Calculated properties

| Formula | Symmetry | System | Theory | Remark | Result |
|---|---|---|---|---|---|
| OH-terminated amorphous SiO2 (4.1 OH nm⁻²) | - | reaction O-H* + O-SiMe(OMe)2* → (O)2SiMe(OMe)* + MeOH (later ligand exchange; following O-H* + SiMe(OMe)3 → O-SiMe(OMe)2* + MeOH; the grafted Si is bonded to one O of the surface), calculated in a cell of 1.45 square nanometers | r2SCAN+rVV10 | one patch of a glass that a learned potential made | post-reaction bond distance R(Si-O) of the newly formed bond 1.67 Å; post-reaction bond distance R(H-O) of the newly formed bond 0.97 Å |
| beta-silicon nitride | - | Hf–vacancy complex (HfSi–VN), 3-coordinate N site, mean N–Si bond length 1.74 Å, spin-only moments 1 μB (charge -2) and 0 μB (charge -3) | r²SCAN | such energies were too low in their lab check | vertical photoionisation energy for electron release from charge state -3 1.23 eV; vertical emission energy for radiative hole capture at charge state -3 3.76 eV |
| amorphous In-Zn-O with In:Zn = 1:3 | - | In atom (bonded to 6 O; to 5 O without the defect; 3.53 Å from the defect) at an O vacancy (charge 0; the missing O was bonded to 3 In and 1 Zn; nearest metals In at 1.8 Å, In at 2.0 Å, Zn at 2.5 Å, In at 2.7 Å and In at 3.5 Å) | LAK on r2SCAN geometries | such values missed their lab check, which had only other elements; a learned potential made the glass; it may ionize in a larger cell | ¹¹⁵In nuclear quadrupole coupling constant (C_Q) -214 MHz |
| orthorhombic titanium monosilicide | Pnma, no. 62 | cleavage along the (100) plane, FeB-type structure, b < c < a setting, cleaved across a 0.96 Å interplanar gap, Ti-terminated on both faces | PBEsol on rescaled r2SCAN geometries | not checked against measurements; may be of another magnetic state | relaxed W_sep (1×1 cell, total for the two surfaces) 5.23 J/m²; ideal work of separation W_sep to create two unrelaxed surfaces 5.85 J/m²; critical stress σc for rigid cleavage, estimated at the r²SCAN peak-stress opening 32.5 GPa |